## YScN2 (R3m), neutral nitrogen self-interstitial (N(i)), calculated in a cell of 48 atoms
mBEEF results
net spin moment of the cell: 0.996 μB
largest spin moment on one atom: 0.227 μB

## D024 TiPt3(0001) surface (P63/mmc), d_slab = 11.2 Å
r2SCAN meta-GGA results
density of states within about 0.2 eV of the Fermi level: 0.555 states/eV per atom

## Zr3TiAs4 (P3m1), neutral Zr vacancy (site 2 of 3), 32-atom cell
r2SCAN meta-GGA results
density of states within about 0.4 eV of the Fermi level: 0.434 states/eV per atom

## ScTe (P4/nmm), neutral tellurium self-interstitial (Te(i)), calculated in a cell of 32 atoms
optB88-vdW results
density of states within about 0.4 eV of the Fermi level: 0.714 states/eV per atom

## Ti2TaNi2Al5 (P4/mbm), neutral tantalum-on-nickel antisite defect (TaNi), 40-site supercell, all Δμ = 0 relative to the elemental phases
HSE06 hybrid DFT results
remark: doubtful: it includes the strain energy of another functional's geometry
formation energy: 2.65 eV

## Ga2Al4AsSb5 (P3m1), Mg substituting for Al (site 2 of 4), 1 in 16
r2SCAN meta-GGA results
lattice constant a: 4.299 Å
lattice constant c: 21.18 Å
mean distance from the doped site to its 4 nearest neighbours: 2.740 Å
change in volume per atom: 0.464 %

## Sc3RhNi2Sn3 (P-62m)
GGA-PBEsol results
remark: without LO-TO splitting
highest zone-center phonon: 253 cm-1

## TaAu5(010) surface (Amm2), d_slab = 8.4 Å
HSEsol results
remark: doubtful: the cells may differ in a second way, such as a distortion that only some of them made, so their differences needn't come from the stated change
density of states within about 0.2 eV of the Fermi level: 0.367 states/eV per atom

## Ti2Ir3Sn2 (R3m), (11-20) surface, 6.6 Å film
HSE06 hybrid DFT results
work function: 4.34 eV

## Ba2SeTe (R-3m), (11-20) surface, 9.5 Å film
GGA-PBEsol results
surface energy: 0.57 J/m2

## Pd8Cd7AuBi2 (C2)
r2SCAN meta-GGA results
volume: 18.2 Å³/atom

## HfPd3Te7Se (P3m1), palladium-site lead (PbPd) (site 3 of 3), substituted fraction x = 1/9
r2SCAN meta-GGA results
remark: doubtful: it includes the strain energy of another functional's geometry
substitution energy: 0.71 eV